tetragonal HgMgSeTe [P4̄m2, tetragonal] was studied in DFT (PBEsol), where its average electron effective mass equals 0.06 mₑ.

Within DFT (r2SCAN), tetragonal Cd₂GeSiN₄ [I4̄2m, tetragonal] is found to have an average electron effective mass of 0.17 mₑ.

fergusonite LuNbO4 [C2/c] (-1% uniaxial strain along [010]) was studied in HSE12s+SOC (remark: doubtful), where its average electron effective mass equals 1.44 mₑ.

monoclinic CdBi₂O₄ [C2/m, monoclinic] was studied in DFT (PBEsol) (remark: doubtful), where its average electron effective mass equals 0.74 mₑ.

Within HLE17, tetragonal CsRb₃Pd₂H₈ [P4̄, tetragonal] (at 1 GPa) is found to have an average electron effective mass of 1.17 mₑ.

delafossite ScCuO2 [R-3m] was studied in DFT (PBEsol), where its average electron effective mass equals 0.66 mₑ.

Within TM, tetragonal CsAuC₂ [P4₂/mmc, tetragonal] is found to have an average electron effective mass of 0.34 mₑ.

Within DFT (PBEsol), orthorhombic NaBiSn₂O₆ [Cmm2, orthorhombic] is found to have an average electron effective mass of 0.32 mₑ.

Within DFT (PBEsol), monoclinic Ga2S3 [Cc] (+3.6% biaxial strain in the (001) plane) is found to have an average electron effective mass of 0.25 mₑ.

orthorhombic CaMgTi₄O₁₀ [Amm2, orthorhombic] ([001] axis strained by +1%, remaining dimensions unchanged) was studied in r2SCAN+D3(BJ) (remark: doubtful), where its average electron effective mass equals 1.35 mₑ.

orthorhombic N (nitrogen) [Cmcm, orthorhombic] (at 3 GPa) was studied in rev-vdW-DF2, where its average electron effective mass equals 1.55 mₑ.

Within r2SCAN+D3(BJ), triclinic C₄H₈N₃O₄As [P1, triclinic] (at the lattice parameters of C₄H₈N₃O₄P) (remark: doubtful: two programs disagree under rVV10) is found to have an average electron effective mass of 5.00 mₑ.

Within WC, GaB2P2Sb [P3m1] is found to have an average electron effective mass of 0.32 mₑ.

Within DFT (r2SCAN), monoclinic KAg₂AuS₂ [C2/c, monoclinic] is found to have an average electron effective mass of 0.41 mₑ.

Within DFT (PBEsol), triclinic Cs₄AuI₂Cl [P1̄, triclinic] (at the lattice parameters of Rb₄AuI₂Cl) (remark: doubtful) is found to have an average electron effective mass of 0.59 mₑ.

Within DFT (r2SCAN), Pb2Zn2S3Te [R3m] (on the lattice of Pb2Cd2S3Te) is found to have an average electron effective mass of 0.81 mₑ.

Within DFT (PBEsol), monoclinic Pb₄SbBr₅ [C2/m, monoclinic] is found to have an average electron effective mass of 0.43 mₑ.

Within vdW-DF-cx, monoclinic ZrMo₂O₈ (zirconium molybdate) [C2/m, monoclinic] (ε_[001] = +1.6%, uniaxial) is found to have an average electron effective mass of 0.97 mₑ.

Pb2H6Zn [P21/c] was studied in optB88-vdW, where its average electron effective mass equals 0.38 mₑ.

trigonal Ga₅Al₃Te₃Se₅ [P3m1, trigonal] (at 2 GPa) was studied in rev-vdW-DF2, where its average electron effective mass equals 0.36 mₑ.

Within DFT (PBEsol), tetragonal Rb₂ZnSnTe₄ [I4̄2m, tetragonal] is found to have an average electron effective mass of 0.30 mₑ.

Within GLLB-SC, Zn3SeTe2 [C222] is found to have an average electron effective mass of 0.06 mₑ.

rhombohedral LiNO₃ (lithium nitrate) [R3̄c, rhombohedral] was studied in WC, where its average electron effective mass equals 3.74 mₑ.

Within hybrid DFT (HSE06), trigonal Zr₃Pt₂NiGe₃ [P3m1, trigonal] ((112̄0) in-plane biaxial strain of -0.5%) (remark: doubtful) is found to have an average electron effective mass of 0.92 mₑ.

Within HSE12, SrAg2SiO3Se [P1] is found to have an average electron effective mass of 0.28 mₑ.

Within HSEsol+SOC, orthorhombic Cs₂ZnSi [Cmcm, orthorhombic] ((001) in-plane biaxial strain of -1%) is found to have an average electron effective mass of 0.48 mₑ.

Within SOGGA, Ag2POF5 [Imm2] (on the lattice of Ag2AsOF5) is found to have an average electron effective mass of 0.58 mₑ.

rhombohedral NiCdF₆ [R3̄, rhombohedral] ([0001] axis strained by +2%, remaining dimensions unchanged) was studied in DFT (PBEsol) (remark: doubtful: two programs disagree under PBEsol), where its average electron effective mass equals 3.62 mₑ.

Within vdW-DF-C09, trigonal KNiO₆I [P312, trigonal] (ε_[0001] = +2.4%, uniaxial) is found to have an average electron effective mass of 2.90 mₑ.

Within DFT (PBEsol), monoclinic Cu₂ZnSiS₄ (copper zinc silicon sulfide) [Pc, monoclinic] (ε_[100] = -0.5%, uniaxial) is found to have an average electron effective mass of 0.21 mₑ.

RbKCdO2 [I4mm] (+3% biaxial strain in the (001) plane, other dimensions held) was studied in PBEsol+D3(BJ), where its average electron effective mass equals 0.63 mₑ.

trigonal La₂GeBr₂ [P3̄m1, trigonal] was studied in HSE06+D3(BJ), where its average electron effective mass equals 0.29 mₑ.